{"compound": "Ta-decorated Σ7(321)/[-111] STGB in bcc-Mo", "system": "taking the place of molybdenum atoms, 1.08 solute atoms per square nanometre", "method": "LAK + Landauer transport", "remark": "the same calculation in r2SCAN missed its lab check on pure metals' clean boundaries; may not be converged", "specific resistance added to the clean boundary's [fΩ m²]": 0.039, "specific resistance [fΩ m²]": 0.841, "mean electron reflection probability [%]": 49.1, "Landauer conductance per area [×10¹⁵ S/m²]": 0.5836}
{"compound": "Ti occupying Si sites at the (113) twin plane in C54 TiSi2", "system": "solute coverage 1.4 nm⁻², axes a < b < c", "method": "GGA-PBEsol", "remark": "not checked against measurements", "segregation energy from the same sort of site in bulk TiSi2 (negative if bound) (most stable site) [eV]": -1.79}